Calculated properties

Within OFR2, a neutral vacancy on the Sc sublattice (V_Sc) (15-fold site) in hexagonal Sc5Sn3 (P6_3/mcm, hexagonal) (supercell of 32 atoms, under tin-rich conditions) (remark: doubtful: it includes the strain energy of another functional's geometry) is found to have an E_form of 1.67 eV.
Within PBEsol+SOC, the (100) surface of UCoP2 (P4/nmm) (5.5 Å film) is found to have a density of states within about 0.2 eV of the Fermi energy of 1.773 states/eV per atom, a max. atomic spin moment ms of 1.594 μ_B and a largest single-atom μ_orb (magnitude) of 1.705 μ_B.
hexagonal InMg3 (P6_3/mmc, hexagonal) was studied in r²SCAN+rVV10, where its density of states within about 0.4 eV of the Fermi energy equals 0.409 states/eV per atom.
Within r²SCAN, a neutral vacancy on the Cs sublattice (V_Cs) in tetragonal CsCuNa2O2 (I4/mmm, tetragonal) (30-atom supercell, referenced to the pure elements) is found to have an E_form of 1.43 eV.
Within GGA-PBEsol, a Br-on-S substitution (Br_S) (site 3 of 3) in a sheet of In2S3 (indium sulphide) (1 of 12 replaced) (remark: doubtful) is found to have a total magnetization of the cell of 0.000 μ_B and a max. atomic spin moment ms of 0.000 μ_B.
Within r²SCAN, the (100) tetragonal Nb7Ta surface (I4/mmm, tetragonal) (4.6-Å-thick slab) is found to have an average nearest-neighbour interatomic distance of 2.680 Å, a film thickness measured between the outermost atomic centers of 2.175 Å and a minimum atomic pair distance r_min of 2.678 Å.
Within r²SCAN, Cu2Ga2SeTe3 (Cm) is found to have a heat of formation of -0.37 eV per atom.
Within r²SCAN+rVV10+SOC, tetragonal IrMg6Zn (I4/mmm, tetragonal) is found to have a density of states within about 0.4 eV of the Fermi energy of 0.296 states/eV per atom.
Within optB88-vdW, a neutral vacancy on the Hf sublattice (V_Hf) (site 1 of 2) in trigonal Hf2NbS10Zr2 (P3m1, trigonal) (45-atom supercell, referenced to the pure elements) (remark: doubtful: it includes the strain energy of another functional's geometry) is found to have an E_form of 7.78 eV.
A neutral Zr antisite on the I site (Zr_I) (3-fold site) in rhombohedral BI12Zr6 (R-3, rhombohedral) (38-atom host supercell) was studied in HISS, where its density of states within about 0.4 eV of the Fermi energy equals 0.148 states/eV per atom.
Within PET-MAD-S 1.6 (machine-learned potential), SrMg2Zn2In2 (R-3m) is found to have a lowest zone-centre optic mode frequency (negative when imaginary) of 45.13 cm^-1.
Within v2-sregTM, orthorhombic Mo2ReSe8Ta (Pmm2, orthorhombic) is found to have a density of states within about 0.4 eV of the Fermi energy of 0.424 states/eV per atom, a spin polarization near the Fermi level of 2.74 % and a max. atomic spin moment ms of 0.221 μ_B.
A neutral Ca antisite on the Mg site (Ca_Mg) in tetragonal CaLa2Mg (P4mm, tetragonal) (32-atom supercell, referenced to the pure elements) was studied in r²SCAN, where its E_form equals 0.41 eV.
A Nb-on-Hf substitution (Nb_Hf) (site 1 of 2) in monoclinic Hf2Se8VZr (P2/m, monoclinic) (1 of 4 replaced) was studied in HSEsol, where its total magnetization of the cell equals 3.005 μ_B and its max. atomic spin moment ms equals 1.780 μ_B.
Sb substituting for Hg in Ag2HgSiS4 (Pmn21) (1 in 4) was studied in PBE0-1/3, where its theoretical largest energy gap near the Fermi level equals 2.404 eV, its theoretical energy gap between occupied and unoccupied states equals 2.404 eV, its total magnetization of the cell equals 1 μ_B and its max. atomic spin moment ms equals 0.324 μ_B.
Within r²SCAN, a Sr-on-Ba substitution (Sr_Ba) in rhombohedral BaSi2 (barium disilicide) (R-3m, rhombohedral) (1 of 8 replaced) is found to have a lattice parameter along the a axis of 4.017 Å, a c-axis length of 33.75 Å, a mean dopant-site bond length (CN = 16) of 3.678 Å and a change in average atomic volume of -0.895 %.
Within MACE-MPA-0 (machine-learned potential), a Zn-on-In substitution (Zn_In) in tetragonal AlGa3In4Se8 (P-42m, tetragonal) (1 of 8 replaced) is found to have a substitution energy of 0.41 eV.
Within r²SCAN, Sr2FeNbO6 (P21/c) (remark: not the ground state; doubtful) is found to have a me* of 0.77 m0.
A neutral Mn antisite on the Al site (Mn_Al) in cubic AlMnNb6 (Pm-3, cubic) (32-atom host supercell) was studied in r²SCAN, where its density of states within about 0.4 eV of the Fermi energy equals 0.788 states/eV per atom.
the (100) tetragonal Br4Cs2I2Tc surface (I4/mmm, tetragonal) (7.8-Å-thick slab) was studied in HISS, where its theoretical band-gap energy equals 0.00 eV.
Within r²SCAN, Ta8Zn (I4/mmm) is found to have a lattice parameter along the a axis of 9.638 Å, a c-axis length of 3.419 Å, a density of 15.82 g/cm3, an average nearest-neighbour interatomic distance of 2.828 Å and a minimum atomic pair distance r_min of 2.826 Å.
Within AM05, a sheet of MnSn2O2Cl2 is found to have an EA of 3.45 eV.
orthorhombic CdHgMg2Te8Zn4 (Amm2, orthorhombic) was studied in SG4, where its harmonic average of the effective mass of holes over crystal directions equals 0.215 m0 and its alloy formation enthalpy from the I-42m parent compounds MgCdZn2Te4 and MgHgZn2Te4 equals -0.008 meV/atom.
the (101) tetragonal Fe2NiPt3 surface (P4/mmm, tetragonal) (10.4-Å-thick slab) was studied in SevenNet-l3i5 (machine-learned potential), where its surface formation energy equals 1.69 J/m².
A neutral vacancy on the Ba sublattice (V_Ba) (site 1 of 2) in trigonal Ba3Hf2O9Zr (P-3m1, trigonal) (45-atom host supercell) was studied in r²SCAN+D3(BJ)-ATM, where its total magnetization of the cell equals 2 μ_B and its max. atomic spin moment ms equals 0.111 μ_B.
Within r²SCAN, neutral interstitial F (F_i) in monoclinic Cs2F4O2Os (C2/m, monoclinic) (36-atom host supercell) is found to have a theoretical largest energy gap near the Fermi level of 1.375 eV and a theoretical energy gap between occupied and unoccupied states of 0.000 eV.
Within OFR2, a neutral Se vacancy in Y3SeS2 (P-3m1) (24-atom cell) is found to have a density of states within about 0.4 eV of the Fermi energy of 0.491 states/eV per atom.
A neutral Y-on-Ga antisite in YAu2Ga2 (I4/mmm) (25-atom cell) was studied in r²SCAN, where its avg. 1NN radial relaxation around the defect (+ outward, − inward) equals 0.128 Å and its largest atomic shift in the host crystal equals 0.179 Å.
Within HSE, the (11-20) trigonal AsAu2Ca2Sb surface (P3m1, trigonal) (9.0-Å-thick slab) is found to have a theoretical band-gap energy of 1.60 eV.
Within PET-MAD-S 1.6 (machine-learned potential), Ca substituting for Sr in SrRh2B2N (I4/mmm) (1 in 5) is found to have a substitution energy of -0.18 eV.
Pd7Te (Fm-3m) was studied in optB86b-vdW (remark: doubtful: it includes the strain energy of another functional's geometry), where its heat of formation equals -0.12 eV per atom.
Within PBEsol+SOC, the (001) tetragonal Cs4O4Ru surface (I4/m, tetragonal) (5.9-Å-thick slab) (remark: not the ground state) is found to have a net magnetization of 0.22 μB per atom.